{"compound": "bare Si(100), with buckled dimers (p(2×2))", "system": "surface Si atom (bonded to 3 Si, and to C of the adsorbate; 0.2 Å below the adsorbate-free surface's top heavy atom) beside reacted AlEt3 (split into C4H10Al (on Si) and C2H5 (on Si)), coverage 0.85 per nm²", "method": "r2SCAN on r2SCAN+rVV10 geometries", "remark": "other products may be lower", "net Bader charge of the silicon atom in the ground state [e]": 0.90, "q_Bader(Si) with the core hole (hole charge included) [e]": -0.62}
{"compound": "beta-Si3N4", "system": "V_N defect, net charge -1, at the N lattice position having 3 Si atoms 1.73 to 1.74 Å away", "method": "r²SCAN", "remark": "the vacancy's electrons may be shared out unevenly", "atoms-in-molecules (AIM) charge of one silicon atom 1.3 Å from the defect's center [e]": 2.31, "mean Bader charge on 2 Si atoms at 1.7 Å from the defect centre [e]": 1.94, "atoms-in-molecules (AIM) charge of one nitrogen atom 2.6 Å from the defect's center [e]": -2.29, "mean Bader charge on 4 N atoms at 2.7 Å from the defect centre [e]": -2.29, "mean Bader charge on 2 N atoms at 2.8 Å from the defect centre [e]": -2.30, "mean Bader charge on 2 N atoms at 3.1 Å from the defect centre [e]": -2.34}
{"compound": "alpha-quartz SiO2", "space_group": "P3_221, #154", "system": "Cu_i–C_O, in the q = -1 charge state", "method": "r²SCAN", "atoms-in-molecules (AIM) charge of one silicon atom 0.7 Å from the defect's center [e]": 3.11, "atoms-in-molecules (AIM) charge of one oxygen atom 1.2 Å from the defect's center [e]": -1.59, "atoms-in-molecules (AIM) charge of one oxygen atom 1.6 Å from the defect's center [e]": -1.64, "atoms-in-molecules (AIM) charge of one oxygen atom 1.8 Å from the defect's center [e]": -1.64, "atoms-in-molecules (AIM) charge of one oxygen atom 3.2 Å from the defect's center [e]": -1.45, "atoms-in-molecules (AIM) charge of one oxygen atom 3.4 Å from the defect's center [e]": -1.63}
{"compound": "clean (010) face of orthorhombic NiSi (Pnma, shortest axis b)", "system": "surface Si atom (bonded to 4 Ni and Si, and to B of the adsorbate; 0.1 Å above the adsorbate-free surface's top heavy atom) beside reacted BCl3 (split into BCl2 (on Ni and Si) and Cl (on Si)), adsorption density 0.89 nm⁻²", "method": "r2SCAN on r2SCAN+rVV10 geometries", "remark": "the thin slab distorts; the surface is metastable, as it has a lower form; other products may be lower", "net Bader charge of the silicon atom in the ground state [e]": 0.54, "q_Bader(Si) with the core hole (hole charge included) [e]": -0.44}
{"compound": "bare CoSi2(111), ending in a Si-Co-Si trilayer", "system": "surface Si atom (bonded to 3 Co and 2 Si, and to O of the adsorbate; level with the adsorbate-free surface's top heavy atom) beside reacted CF3COOH (split into OH (on Co and Si) and C2F3O (on Co and Si)), coverage 0.91 per nm²", "method": "r2SCAN on r2SCAN+rVV10 geometries", "remark": "other products may be lower", "net Bader charge of the silicon atom in the ground state [e]": 1.27, "q_Bader(Si) with the core hole (hole charge included) [e]": 0.40}
{"compound": "bare monoclinic HfO2(-111)", "system": "Si atom (in F3Si; bonded to 3 F, and to O of the surface) of reacted SiF4 (split into F3Si (on Hf and O) and F (on Hf)), coverage 0.76 per nm²", "method": "r2SCAN on r2SCAN+rVV10 geometries", "remark": "other products may be lower", "net Bader charge of the silicon atom in the ground state [e]": 3.25, "q_Bader(Si) with the core hole (hole charge included) [e]": 3.55, "increase in the adsorbate's Bader electron population with the core hole (an overestimate of the charge transfer)": 0.34}
{"compound": "4H-SiC", "system": "V_C–N_C, 4H phase, +1 charge state, occupying two C sites, one coordinated by 4 Si at 1.89 Å and the other by 4 Si at 1.88–1.90 Å", "method": "r²SCAN", "net Bader charge of one silicon atom located 3.3 Å from the center of the defect, for the lower-valued of 2 kinds of site there [e]": 1.98, "Bader charge on a single Si atom at 3.3 Å from the defect centre, the higher of 2 distinct values there [e]": 2.78, "2-atom average QTAIM charge for the lower-valued of 2 kinds of C site 4.0 Å from the defect centre [e]": -2.73, "2-atom average QTAIM charge for the higher-valued of 2 kinds of C site 4.0 Å from the defect centre [e]": -2.63, "mean Bader charge on 2 C atoms at 4.4 Å from the defect centre [e]": -2.74}
{"compound": "cubic TiN", "space_group": "Fm-3m, #225", "system": "vacancy-mediated migration of Si, replacing titanium, with a titanium-site vacancy as its partner", "method": "r²SCAN", "QTAIM charge of Si in the ground-state configuration [e]": 3.08, "local magnetic moment on Si in the most stable configuration [Bohr magnetons]": 0.0, "defect-induced volume change upon relaxation, lowest-energy state [Å^3]": -5.7, "shortest Si–N interatomic distance in the most stable configuration [Å]": 1.85}
{"compound": "bare W(110) slab", "system": "Si atom (in SiH; bonded to H, and to 3 W of the surface) of reacted SiH4 (split into SiH3 (on W) and H (on W)), adsorption density 0.88 nm⁻²", "method": "r2SCAN on r2SCAN+rVV10 geometries", "remark": "other products may be lower", "net Bader charge of the silicon atom in the ground state [e]": 1.04, "q_Bader(Si) with the core hole (hole charge included) [e]": 0.11, "increase in the adsorbate's Bader electron population with the core hole (an overestimate of the charge transfer)": 1.58}
{"compound": "hexagonal Ti2AlC", "space_group": "P6_3/mmc, #194", "system": "Si_C defect", "method": "r²SCAN", "Bader charge on Si [e]": -1.47, "Si magnetic moment [Bohr magnetons]": 0.0, "defect relaxation volume [Å^3]": 14.9, "nearest Si–Ti separation [Å]": 2.31}